Relaxed structures from a DFT study of C on N's site next to Ge on Si's site in Si3N4 (P63/m)

They can include metastable forms and reference structures, such as a clean host or a free molecule. Learned potentials proposed many of the starting structures, and made any amorphous part.

A periodic cell (CGeN95Si71, charge +1), relaxed in HSE06:
168
Lattice="0 -13.1593 0 11.3963 -6.5797 0 -3.7988 6.5797 11.6104" pbc="T T T"
N 8.614 -15.325 0.72
Si 5.388 -14.674 0.728
Si 10.019 -14.319 0.71
N 5.221 -12.946 0.735
N 1.367 -11.196 0.718
N 8.97 -11.203 0.73
Si -0.21 -10.487 0.709
N -0.003 -8.776 0.678
N 4.804 -8.751 0.719
Si 1.581 -8.099 0.705
Si 6.202 -7.729 0.721
N 1.409 -6.378 0.717
N 9.018 -6.367 0.725
N 5.174 -4.594 0.717
Si 3.586 -3.902 0.722
N 1.004 -2.171 0.733
N 3.794 -2.187 0.728
Si 2.411 -1.154 0.727
Si 7.391 -10.492 0.758
N 7.592 -8.768 0.849
Si 9.188 -8.088 0.756
N 6.2 -6.743 2.13
N 10.379 -17.551 2.163
Si 7.814 -15.813 2.177
N 6.226 -15.124 2.177
N 2.381 -13.366 2.175
N 10.011 -13.379 2.162
Si 5.167 -12.005 2.189
Si 9.821 -11.664 2.168
Si 2.196 -11.648 2.172
N 3.786 -10.977 2.164
N 6.585 -10.969 2.223
Si 3.976 -9.266 2.158
N 2.399 -8.562 2.155
N 10.01 -8.555 2.218
Si 1.387 -5.436 2.173
Si 8.979 -5.406 2.167
Si 6.012 -5.019 2.17
N 0.004 -4.396 2.177
N 2.783 -4.412 2.173
N 7.606 -4.366 2.179
Si 0.217 -2.687 2.186
N 8.616 -15.309 3.628
Si 5.386 -14.692 3.626
Si 10.028 -14.312 3.623
N 5.165 -12.977 3.62
N 8.995 -11.251 3.627
N 1.361 -11.2 3.624
Si -0.214 -10.485 3.62
N 0.001 -8.776 3.619
N 4.73 -8.793 3.622
Si 1.589 -8.108 3.621
N 1.423 -6.384 3.626
N 9.013 -6.344 3.626
N 5.177 -4.564 3.618
Si 3.578 -3.902 3.624
N 1.061 -2.205 3.616
N 3.799 -2.196 3.633
Si 2.432 -1.152 3.622
Si 7.404 -10.601 3.702
Si 9.287 -8.048 3.703
Ge 6.185 -7.7 3.673
C 7.655 -8.813 4.297
Si 5.117 -12.072 5.087
Si 2.181 -11.655 5.079
N 6.568 -11.154 5.094
N 3.775 -10.995 5.091
Si 3.971 -9.287 5.077
N 2.405 -8.565 5.086
N -1.383 -6.794 5.085
Si 1.402 -5.446 5.082
Si 8.964 -5.388 5.074
Si -1.548 -5.08 5.075
Si 5.985 -4.957 5.095
N 0.028 -4.396 5.082
N 2.79 -4.412 5.086
N 7.595 -4.35 5.081
Si 0.304 -2.696 5.086
Si 7.815 -2.639 5.082
N 6.223 -1.96 5.086
N -1.206 -1.884 5.097
N 2.379 -0.214 5.08
N -1.022 2.185 5.079
N 6.063 -6.659 5.151
N 7.61 -8.78 5.94
N 8.613 -15.318 6.54
N 1.361 -11.199 6.533
N 8.992 -11.181 6.519
Si 7.386 -10.585 6.468
Si -0.215 -10.486 6.533
N -0.002 -8.776 6.541
N 4.822 -8.782 6.52
Si 1.584 -8.105 6.537
Si 9.278 -8.052 6.468
Si -1.373 -7.736 6.539
Si 6.137 -7.681 6.484
N 1.417 -6.381 6.539
N 8.983 -6.365 6.521
Si 3.571 -3.894 6.548
N 3.797 -2.191 6.541
Si 5.387 -1.538 6.547
Si 2.435 -1.146 6.54
N 5.164 -12.983 6.553
N 5.172 -4.54 6.56
N 1.069 -2.205 6.552
N 6.583 -10.958 7.941
N -1.398 -1.981 7.942
Si 5.167 -12.008 7.976
N 3.796 -10.966 7.982
Si 4.003 -9.257 7.985
N 2.427 -8.549 7.985
N -1.408 -6.784 7.986
N 6.211 -6.801 7.957
Si 1.382 -5.432 7.99
Si -1.583 -5.067 7.985
Si 6.009 -5.049 7.98
N -0.001 -4.391 7.98
N 2.776 -4.405 7.999
N 7.598 -4.385 7.982
Si 0.217 -2.684 7.973
Si 7.809 -2.667 7.99
N 6.224 -1.972 8
N 2.391 -0.201 7.987
Si -2.422 1.162 7.984
Si 2.202 1.52 7.983
N -1.022 2.173 7.982
N 7.596 -8.773 9.311
Si 7.393 -10.491 9.41
N -0.001 -8.772 9.433
N 4.815 -8.754 9.429
Si 1.589 -8.098 9.438
Si -1.382 -7.734 9.439
Si 6.21 -7.738 9.418
N 1.413 -6.373 9.444
N -2.427 -4.612 9.425
N 5.166 -4.631 9.434
Si 3.588 -3.909 9.449
N 1 -2.163 9.425
Si -2.21 -1.511 9.408
Si 5.388 -1.516 9.448
Si 2.412 -1.153 9.432
N -2.392 0.205 9.426
N 5.225 0.213 9.43
N 1.371 1.969 9.433
Si -0.213 2.674 9.434
N -2.787 4.409 9.444
N 3.796 -2.192 9.462
Si 5.183 -12 10.88
N 3.801 -10.966 10.883
N 6.58 -10.973 10.861
Si 4.005 -9.251 10.886
N 2.424 -8.547 10.887
N -1.411 -6.785 10.886
N 6.2 -6.792 10.867
Si 1.382 -5.421 10.894
Si -1.591 -5.064 10.883
Si 6.007 -5.068 10.884
N -0.002 -4.386 10.879
N 2.781 -4.389 10.91
N 7.593 -4.389 10.884
Si 0.201 -2.672 10.875
Si 7.799 -2.673 10.893
N -1.388 -1.975 10.859
N 6.207 -1.975 10.909
N 2.395 -0.208 10.881
Si -2.42 1.155 10.882
Si 2.209 1.521 10.883
N -1.022 2.176 10.883

A periodic cell (CGeN95Si71, net moment 1 μB), relaxed in HSE06:
168
Lattice="0 -13.1593 0 11.3963 -6.5797 0 -3.7988 6.5797 11.6104" pbc="T T T"
N 8.615 -15.324 0.723
Si 5.387 -14.684 0.723
Si 10.022 -14.318 0.718
N 5.188 -12.966 0.717
N 1.365 -11.198 0.719
N 8.978 -11.19 0.734
Si -0.213 -10.487 0.715
Si 7.387 -10.498 0.742
N -0.002 -8.778 0.699
N 4.814 -8.763 0.724
Si 1.583 -8.103 0.712
Si 9.199 -8.09 0.738
Si 6.204 -7.723 0.71
N 1.412 -6.38 0.72
N 9.003 -6.368 0.727
N 5.175 -4.565 0.706
Si 3.581 -3.9 0.719
N 1.041 -2.192 0.714
N 3.797 -2.19 0.727
Si 2.423 -1.152 0.72
N 7.596 -8.77 0.791
N 6.149 -6.715 2.094
N 10.378 -17.55 2.167
Si 7.814 -15.812 2.178
N 6.226 -15.121 2.177
N 2.38 -13.372 2.175
N 10.017 -13.38 2.167
Si 5.156 -12.027 2.172
Si 2.194 -11.651 2.172
Si 9.826 -11.664 2.173
N 3.783 -10.983 2.163
N 6.579 -11.047 2.17
Si 3.978 -9.269 2.165
N 2.4 -8.565 2.161
N 10.088 -8.513 2.162
Si 1.391 -5.438 2.175
Si 8.977 -5.405 2.171
Si 6.005 -5.009 2.159
N 0.013 -4.397 2.174
N 2.788 -4.414 2.174
N 7.603 -4.363 2.177
Si 0.244 -2.687 2.168
N 8.616 -15.31 3.629
Si 5.387 -14.684 3.63
Si 10.029 -14.312 3.629
N 5.18 -12.966 3.628
N 8.988 -11.288 3.629
N 1.363 -11.202 3.626
Si 7.403 -10.608 3.628
Si -0.214 -10.486 3.626
N 0.002 -8.777 3.626
N 4.714 -8.775 3.627
C 7.67 -8.825 3.627
Si 1.591 -8.109 3.627
Si 9.295 -8.05 3.626
Ge 6.187 -7.699 3.627
N 1.423 -6.384 3.628
N 9.041 -6.336 3.626
N 5.181 -4.587 3.628
Si 3.587 -3.909 3.629
N 1.044 -2.199 3.626
N 3.8 -2.197 3.629
Si 2.425 -1.158 3.626
Si 5.156 -12.027 5.085
Si 2.194 -11.651 5.079
N 3.783 -10.983 5.091
N 6.579 -11.047 5.086
Si 3.979 -9.269 5.089
N 2.4 -8.565 5.092
N -1.379 -6.8 5.091
Si 1.391 -5.438 5.081
Si 8.977 -5.405 5.082
Si -1.57 -5.084 5.085
Si 6.005 -5.009 5.098
N 0.013 -4.397 5.081
N 2.789 -4.413 5.084
N 7.603 -4.363 5.08
Si 0.244 -2.687 5.084
Si 7.814 -2.652 5.081
N 6.225 -1.962 5.083
N -1.308 -1.933 5.091
N 2.38 -0.213 5.077
N -1.019 2.189 5.083
N 6.149 -6.715 5.16
N 8.614 -15.323 6.537
N 5.188 -12.966 6.539
N 1.365 -11.199 6.531
N 8.978 -11.189 6.524
Si -0.213 -10.487 6.535
Si 7.387 -10.498 6.514
N 4.815 -8.764 6.53
N 7.596 -8.77 6.462
Si 1.584 -8.103 6.541
Si 9.199 -8.091 6.515
Si -1.374 -7.738 6.541
Si 6.204 -7.723 6.544
N 1.414 -6.379 6.536
N 9.002 -6.369 6.526
Si 3.581 -3.9 6.54
N 1.041 -2.193 6.539
N 3.797 -2.19 6.535
Si 5.387 -1.525 6.537
Si 2.422 -1.152 6.531
N -0.002 -8.777 6.551
N 5.175 -4.565 6.552
Si 5.175 -12.009 7.981
N 3.797 -10.968 7.986
N 6.58 -10.986 7.971
Si 4.01 -9.255 7.985
N 2.426 -8.552 7.987
N -1.406 -6.782 7.986
N 6.183 -6.781 7.994
Si 1.379 -5.428 7.985
Si -1.591 -5.06 7.981
Si 6.005 -5.053 7.99
N -0.001 -4.389 7.982
N 2.779 -4.406 7.991
N 7.597 -4.386 7.985
Si 0.212 -2.676 7.979
Si 7.808 -2.671 7.984
N -1.374 -1.969 7.971
N 6.224 -1.969 7.989
N 2.388 -0.204 7.979
Si -2.423 1.153 7.981
Si 2.206 1.519 7.98
N -1.023 2.173 7.983
Si 7.383 -10.488 9.424
N -0.001 -8.772 9.439
N 4.818 -8.755 9.435
N 7.596 -8.773 9.409
Si 1.59 -8.1 9.436
Si -1.38 -7.732 9.435
Si 6.216 -7.732 9.437
N 1.409 -6.376 9.435
N -2.429 -4.609 9.429
N 5.169 -4.608 9.442
Si 3.585 -3.908 9.442
N 1.016 -2.175 9.43
Si -2.209 -1.521 9.423
Si 5.389 -1.519 9.439
Si 2.415 -1.153 9.426
N -2.393 0.202 9.43
N 5.207 0.204 9.433
N 1.37 1.971 9.427
Si -0.214 2.673 9.432
N -2.782 4.408 9.433
N 3.796 -2.192 9.451
Si 5.176 -12.006 10.882
N 3.798 -10.966 10.883
N 6.576 -10.985 10.875
Si 4.01 -9.252 10.885
N 2.428 -8.547 10.884
N -1.412 -6.782 10.883
N 6.192 -6.783 10.885
Si 1.376 -5.428 10.886
Si -1.593 -5.06 10.88
Si 6.007 -5.06 10.889
N -0.002 -4.388 10.879
N 2.78 -4.405 10.895
N 7.597 -4.389 10.883
Si 0.209 -2.675 10.88
Si 7.811 -2.675 10.883
N -1.375 -1.973 10.874
N 6.223 -1.969 10.892
N 2.385 -0.202 10.87
Si -2.421 1.15 10.881
Si 2.206 1.526 10.878
N -1.021 2.171 10.881

A periodic cell (CGeN95Si71, charge -1), relaxed in HSE06:
168
Lattice="0 -13.1593 0 11.3963 -6.5797 0 -3.7988 6.5797 11.6104" pbc="T T T"
N 8.62 -15.344 0.724
Si 5.398 -14.68 0.73
Si 10.015 -14.312 0.727
N 5.224 -12.957 0.737
N 1.367 -11.205 0.724
N 8.968 -11.189 0.725
Si -0.213 -10.49 0.729
Si 7.388 -10.486 0.731
N -0.005 -8.776 0.721
N 4.818 -8.758 0.724
N 7.595 -8.772 0.73
Si 1.592 -8.103 0.726
Si 9.186 -8.101 0.726
Si 6.215 -7.733 0.728
N 1.428 -6.379 0.675
N 8.989 -6.38 0.717
N 5.168 -4.606 0.719
Si 3.584 -3.893 0.716
N 1.017 -2.157 0.722
N 3.808 -2.18 0.707
Si 2.425 -1.149 0.723
N 2.407 -8.655 2.144
Si 1.381 -5.436 2.148
N -0.009 -4.367 2.136
N 10.375 -17.601 2.167
Si 7.82 -15.828 2.185
N 6.233 -15.129 2.181
N 2.4 -13.366 2.174
N 9.958 -13.367 2.169
Si 5.189 -12.015 2.187
Si 2.212 -11.644 2.175
Si 9.813 -11.64 2.178
N 3.81 -10.988 2.182
N 6.576 -10.98 2.179
Si 4.006 -9.273 2.171
N 10.019 -8.534 2.179
N 6.18 -6.782 2.176
Si 8.96 -5.432 2.168
Si 5.999 -5.055 2.174
N 2.769 -4.355 2.152
N 7.592 -4.384 2.17
Si 0.209 -2.668 2.175
N 8.632 -15.33 3.631
Si 5.396 -14.682 3.631
Si 10.069 -14.312 3.627
N 5.229 -12.959 3.635
N 1.367 -11.226 3.628
N 8.957 -11.192 3.624
Si -0.225 -10.536 3.627
Si 7.382 -10.483 3.629
N -0.016 -8.848 3.63
N 4.804 -8.758 3.628
N 7.585 -8.768 3.629
Si 1.584 -8.161 3.616
Si 9.174 -8.09 3.625
Si 6.2 -7.731 3.629
C 1.373 -6.447 3.555
N 8.974 -6.373 3.621
N 5.168 -4.605 3.622
Si 3.578 -3.898 3.619
N 1.009 -2.155 3.629
N 3.807 -2.18 3.618
Si 2.422 -1.153 3.627
Si 5.187 -12.011 5.082
Si 2.212 -11.646 5.08
N 3.806 -10.983 5.081
N 6.576 -10.978 5.082
Si 4.001 -9.266 5.085
N 2.405 -8.631 5.103
N -1.42 -6.782 5.087
N 6.174 -6.78 5.081
Ge 1.365 -5.467 5.065
Si 8.956 -5.435 5.077
Si -1.613 -5.055 5.084
Si 5.994 -5.052 5.079
N 7.589 -4.383 5.077
N -0.077 -4.32 5.126
N 2.814 -4.32 5.098
Si 7.819 -2.669 5.075
Si 0.194 -2.644 5.084
N 6.231 -1.97 5.084
N -1.385 -1.927 5.077
N 2.404 -0.208 5.083
N -1.024 2.13 5.083
N 8.618 -15.338 6.533
N 5.227 -12.952 6.535
N 1.368 -11.207 6.531
N 8.946 -11.2 6.543
Si -0.217 -10.502 6.523
Si 7.376 -10.484 6.538
N -0.011 -8.791 6.531
N 4.814 -8.757 6.535
N 7.587 -8.77 6.533
Si 1.589 -8.132 6.544
Si 9.176 -8.095 6.531
Si -1.376 -7.734 6.53
Si 6.208 -7.73 6.531
N 8.978 -6.376 6.532
N 5.177 -4.601 6.541
Si 3.596 -3.883 6.543
N 1.015 -2.151 6.535
Si 5.402 -1.514 6.536
Si 2.425 -1.148 6.536
N 1.422 -6.425 6.636
N 3.813 -2.171 6.56
Si 5.179 -12.009 7.984
N 3.8 -10.974 7.981
N 6.57 -10.978 7.99
Si 4.011 -9.261 7.987
N 2.423 -8.585 8.003
N -1.413 -6.785 7.984
N 6.181 -6.782 7.984
Si 1.389 -5.433 8.017
Si -1.591 -5.061 7.982
Si 6.007 -5.057 7.987
N 0.004 -4.391 7.999
N 2.78 -4.391 7.995
N 7.597 -4.385 7.985
Si 0.213 -2.675 7.979
Si 7.815 -2.673 7.984
N -1.376 -1.974 7.975
N 6.233 -1.967 7.989
N 2.396 -0.202 7.989
Si -2.425 1.153 7.976
Si 2.207 1.519 7.982
N -1.02 2.166 7.977
Si 7.385 -10.485 9.437
N 0.003 -8.77 9.428
N 4.82 -8.758 9.436
N 7.596 -8.772 9.432
Si 1.596 -8.103 9.443
Si -1.376 -7.73 9.432
Si 6.217 -7.732 9.435
N -2.428 -4.611 9.435
N 5.172 -4.607 9.438
Si 3.588 -3.903 9.442
N 1.017 -2.171 9.433
N 3.801 -2.19 9.446
Si -2.207 -1.522 9.429
Si 5.392 -1.522 9.437
Si 2.419 -1.153 9.436
N -2.389 0.201 9.416
N 5.21 0.201 9.433
N 1.37 1.967 9.431
Si -0.212 2.676 9.424
N -2.776 4.408 9.435
N 1.422 -6.378 9.467
Si 5.176 -12.009 10.882
N 3.797 -10.971 10.878
N 6.577 -10.989 10.886
Si 4.014 -9.258 10.888
N 2.432 -8.555 10.892
N -1.402 -6.781 10.881
N 6.183 -6.783 10.883
Si 1.383 -5.426 10.904
Si -1.591 -5.06 10.885
Si 6.01 -5.058 10.889
N 0.002 -4.389 10.894
N 2.779 -4.4 10.893
N 7.602 -4.387 10.87
Si 0.209 -2.673 10.884
Si 7.814 -2.674 10.887
N -1.376 -1.98 10.874
N 6.227 -1.97 10.887
N 2.386 -0.205 10.887
Si -2.412 1.151 10.864
Si 2.204 1.519 10.883
N -1.019 2.187 10.87

A periodic cell (CGeN95Si71, charge +1), relaxed in DD-r2SCAN (24.8% exact exchange):
168
Lattice="0 -13.1054 0 11.3496 -6.5527 0 -3.7832 6.5527 11.5686" pbc="T T T"
N 8.578 -15.264 0.718
Si 5.365 -14.611 0.726
Si 9.977 -14.263 0.708
N 5.199 -12.891 0.732
N 1.364 -11.151 0.716
N 8.936 -11.158 0.728
Si -0.206 -10.444 0.707
N -0.002 -8.741 0.677
N 4.783 -8.717 0.718
Si 1.574 -8.064 0.703
Si 6.176 -7.7 0.72
N 1.404 -6.35 0.715
N 8.981 -6.339 0.723
N 5.156 -4.577 0.715
Si 3.575 -3.887 0.72
N 1 -2.164 0.73
N 3.78 -2.179 0.725
Si 2.401 -1.151 0.724
Si 7.364 -10.45 0.755
N 7.562 -8.733 0.845
Si 9.15 -8.053 0.754
N 2.388 -8.527 2.148
N 6.175 -6.719 2.125
N 10.339 -17.478 2.156
Si 7.78 -15.748 2.169
N 6.2 -15.061 2.169
N 2.372 -13.315 2.168
N 9.971 -13.326 2.155
Si 5.148 -11.955 2.181
Si 2.189 -11.603 2.164
Si 9.783 -11.619 2.16
N 3.771 -10.932 2.157
N 6.56 -10.925 2.215
Si 3.958 -9.228 2.151
N 9.97 -8.518 2.21
Si 1.384 -5.412 2.166
Si 8.945 -5.382 2.16
Si 5.99 -5.002 2.162
N 0.005 -4.379 2.169
N 2.775 -4.393 2.165
N 7.575 -4.349 2.171
Si 0.215 -2.676 2.178
N 8.579 -15.248 3.616
Si 5.363 -14.629 3.613
Si 9.986 -14.256 3.611
N 5.144 -12.921 3.607
N 1.358 -11.156 3.612
N 8.961 -11.207 3.615
Si -0.21 -10.443 3.608
N 4.709 -8.757 3.609
N 0.001 -8.741 3.607
Si 1.583 -8.073 3.608
N 1.418 -6.356 3.613
N 8.978 -6.315 3.614
N 5.159 -4.547 3.605
Si 3.567 -3.887 3.612
N 1.055 -2.198 3.604
N 3.784 -2.187 3.62
Si 2.421 -1.15 3.61
Si 7.376 -10.562 3.688
Si 9.252 -8.011 3.688
Ge 6.156 -7.67 3.659
C 7.624 -8.777 4.269
Si 5.099 -12.02 5.069
Si 2.174 -11.611 5.061
N 6.544 -11.107 5.076
N 3.76 -10.95 5.073
Si 3.953 -9.25 5.059
N 2.394 -8.529 5.068
N -1.377 -6.769 5.067
N 6.039 -6.635 5.132
Si 1.399 -5.422 5.064
Si 8.929 -5.364 5.056
Si -1.54 -5.062 5.058
Si 5.962 -4.941 5.076
N 0.029 -4.378 5.063
N 2.782 -4.393 5.068
N 7.564 -4.332 5.063
Si 0.3 -2.685 5.068
Si 7.78 -2.628 5.064
N -1.203 -1.876 5.08
N 6.196 -1.95 5.068
N 2.37 -0.217 5.062
N -1.016 2.177 5.061
N 7.579 -8.744 5.929
Si 7.359 -10.542 6.446
Si 9.239 -8.017 6.446
N 8.577 -15.257 6.516
N 5.144 -12.927 6.529
N 1.358 -11.155 6.51
N 8.958 -11.137 6.496
Si -0.211 -10.443 6.509
N -0.001 -8.741 6.518
N 4.801 -8.747 6.497
Si 1.577 -8.069 6.514
Si -1.368 -7.706 6.515
Si 6.111 -7.652 6.462
N 1.412 -6.353 6.515
N 8.946 -6.337 6.498
N 5.154 -4.524 6.537
Si 3.56 -3.879 6.525
N 1.062 -2.198 6.529
N 3.783 -2.182 6.518
Si 5.364 -1.529 6.524
Si 2.423 -1.144 6.517
Si 5.148 -11.957 7.947
N 6.559 -10.912 7.913
N 6.186 -6.776 7.928
Si 0.215 -2.673 7.945
N -1.394 -1.972 7.913
N 3.781 -10.921 7.954
Si 3.985 -9.219 7.957
N 2.415 -8.513 7.957
N -1.401 -6.759 7.957
Si 1.379 -5.408 7.961
Si -1.575 -5.049 7.956
Si 5.987 -5.031 7.952
N 0 -4.374 7.952
N 2.767 -4.386 7.97
N 7.568 -4.367 7.954
Si 7.775 -2.656 7.962
N 6.197 -1.963 7.971
N 2.383 -0.203 7.959
Si -2.41 1.159 7.956
Si 2.195 1.51 7.955
N -1.015 2.165 7.953
N 7.566 -8.737 9.281
Si 7.365 -10.449 9.376
N -0.001 -8.736 9.399
N 4.794 -8.72 9.395
Si 1.582 -8.062 9.405
Si -1.377 -7.705 9.405
Si 6.184 -7.708 9.384
N 1.408 -6.345 9.41
N -2.414 -4.595 9.392
N 5.148 -4.613 9.401
Si 3.576 -3.894 9.415
N 0.995 -2.156 9.392
N 3.781 -2.183 9.428
Si -2.201 -1.503 9.375
Si 5.366 -1.507 9.414
Si 2.402 -1.151 9.399
N -2.381 0.206 9.392
N 5.204 0.214 9.396
N 1.368 1.959 9.4
Si -0.208 2.662 9.4
N -2.777 4.39 9.41
Si 5.164 -11.949 10.841
N 3.786 -10.922 10.844
N 6.556 -10.927 10.822
Si 3.987 -9.213 10.847
N 2.413 -8.511 10.848
N -1.404 -6.76 10.847
N 6.176 -6.767 10.828
Si 5.984 -5.05 10.845
Si -1.583 -5.046 10.844
N -0.002 -4.368 10.84
N 7.563 -4.371 10.845
Si 0.198 -2.661 10.837
N -1.384 -1.967 10.82
N 2.386 -0.21 10.843
Si -2.407 1.152 10.844
Si 2.202 1.511 10.844
N -1.014 2.168 10.844
Si 1.378 -5.397 10.855
N 2.772 -4.371 10.871
Si 7.766 -2.662 10.853
N 6.181 -1.967 10.869

A periodic cell (CGeN95Si71, net moment 1 μB), relaxed in DD-r2SCAN (24.8% exact exchange):
168
Lattice="0 -13.1054 0 11.3496 -6.5527 0 -3.7832 6.5527 11.5686" pbc="T T T"
N 8.579 -15.262 0.721
Si 5.365 -14.62 0.721
Si 9.98 -14.26 0.717
N 5.168 -12.909 0.716
N 1.363 -11.152 0.718
N 8.944 -11.144 0.732
Si 7.36 -10.454 0.739
Si -0.208 -10.444 0.713
N -0.001 -8.741 0.699
N 4.793 -8.728 0.723
Si 1.577 -8.066 0.711
Si 9.161 -8.054 0.735
Si 6.178 -7.693 0.709
N 1.407 -6.35 0.718
N 8.967 -6.339 0.725
N 5.157 -4.548 0.704
Si 3.57 -3.883 0.717
N 1.035 -2.183 0.712
N 3.782 -2.18 0.725
Si 2.412 -1.148 0.719
N 7.566 -8.733 0.786
N 6.126 -6.69 2.089
N 10.338 -17.475 2.161
Si 7.78 -15.746 2.171
N 6.199 -15.057 2.17
N 2.371 -13.318 2.168
N 9.977 -13.326 2.161
Si 5.137 -11.974 2.165
Si 2.187 -11.604 2.166
Si 9.788 -11.617 2.166
N 6.555 -10.998 2.163
N 3.769 -10.937 2.156
Si 3.961 -9.23 2.159
N 2.389 -8.528 2.154
N 10.045 -8.476 2.155
Si 1.388 -5.413 2.168
Si 8.943 -5.38 2.164
Si 5.982 -4.992 2.152
N 0.014 -4.378 2.167
N 2.78 -4.393 2.168
N 7.573 -4.344 2.17
Si 0.241 -2.674 2.162
N 8.579 -15.248 3.617
Si 5.365 -14.619 3.617
Si 9.987 -14.255 3.617
N 5.16 -12.909 3.616
N 1.36 -11.156 3.614
N 8.954 -11.241 3.617
Si 7.375 -10.565 3.616
Si -0.21 -10.443 3.614
C 7.638 -8.787 3.615
N 0.002 -8.74 3.614
N 4.694 -8.738 3.615
Si 1.584 -8.072 3.615
Si 9.258 -8.012 3.614
Ge 6.159 -7.668 3.615
N 1.418 -6.355 3.616
N 9.006 -6.307 3.614
N 5.163 -4.569 3.616
Si 3.576 -3.892 3.617
N 1.037 -2.19 3.614
N 3.786 -2.187 3.617
Si 2.414 -1.154 3.614
Si 5.137 -11.974 5.068
Si 2.187 -11.605 5.061
N 6.555 -10.999 5.069
N 3.769 -10.937 5.074
Si 3.961 -9.23 5.072
N 2.39 -8.528 5.075
N -1.373 -6.773 5.074
N 6.125 -6.69 5.141
Si 1.388 -5.413 5.064
Si 8.943 -5.38 5.065
Si -1.562 -5.064 5.068
Si 5.982 -4.992 5.08
N 0.013 -4.378 5.063
N 2.78 -4.393 5.066
N 7.572 -4.344 5.063
Si 0.241 -2.675 5.067
Si 7.78 -2.64 5.063
N 6.198 -1.951 5.065
N -1.305 -1.924 5.074
N 2.372 -0.213 5.06
N -1.012 2.183 5.066
N 7.566 -8.734 6.443
N 8.577 -15.261 6.514
N 5.168 -12.909 6.517
N 1.363 -11.153 6.508
N 8.944 -11.144 6.501
Si 7.36 -10.454 6.493
Si -0.208 -10.444 6.513
N -0.001 -8.74 6.528
N 4.794 -8.729 6.507
Si 1.577 -8.066 6.518
Si 9.161 -8.054 6.493
Si -1.369 -7.707 6.519
Si 6.179 -7.693 6.521
N 1.408 -6.349 6.513
N 8.966 -6.339 6.504
N 5.157 -4.548 6.529
Si 3.57 -3.883 6.518
N 1.035 -2.184 6.516
N 3.782 -2.18 6.512
Si 5.365 -1.515 6.515
Si 2.411 -1.149 6.509
N 6.555 -10.939 7.944
N -1.37 -1.959 7.944
Si 5.157 -11.956 7.954
N 3.782 -10.922 7.958
Si 3.992 -9.216 7.957
N 2.415 -8.515 7.96
N -1.4 -6.756 7.958
N 6.159 -6.755 7.966
Si 1.376 -5.403 7.957
Si -1.582 -5.041 7.953
Si 5.982 -5.034 7.962
N 0 -4.37 7.954
N 2.77 -4.386 7.962
N 7.567 -4.367 7.957
Si 0.21 -2.664 7.952
Si 7.774 -2.659 7.956
N 6.197 -1.958 7.961
N 2.38 -0.205 7.951
Si -2.41 1.151 7.954
Si 2.199 1.511 7.952
N -1.016 2.166 7.956
Si 7.357 -10.444 9.391
N 0 -8.735 9.405
N 4.798 -8.72 9.402
N 7.565 -8.736 9.377
Si 1.584 -8.063 9.403
Si -1.375 -7.702 9.402
Si 6.19 -7.701 9.404
N 1.404 -6.346 9.402
N -2.416 -4.59 9.396
N 5.151 -4.589 9.409
Si 3.574 -3.891 9.409
N 1.011 -2.167 9.397
N 3.782 -2.182 9.416
Si -2.2 -1.511 9.39
Si 5.367 -1.509 9.406
Si 2.405 -1.149 9.393
N -2.382 0.204 9.397
N 5.186 0.207 9.401
N 1.368 1.963 9.394
Si -0.209 2.662 9.399
N -2.771 4.389 9.4
Si 5.157 -11.953 10.844
N 3.784 -10.92 10.845
N 6.552 -10.938 10.837
Si 3.992 -9.213 10.847
N 2.417 -8.51 10.846
N -1.405 -6.756 10.845
N 6.168 -6.757 10.847
Si 1.373 -5.403 10.848
Si -1.585 -5.041 10.842
N -0.001 -4.369 10.841
N 7.567 -4.37 10.845
Si 0.207 -2.663 10.842
Si 7.777 -2.663 10.845
N -1.371 -1.963 10.836
N 2.376 -0.203 10.832
Si -2.408 1.149 10.843
Si 2.199 1.518 10.84
N -1.014 2.164 10.843
Si 5.985 -5.041 10.85
N 2.772 -4.384 10.857
N 6.196 -1.959 10.853
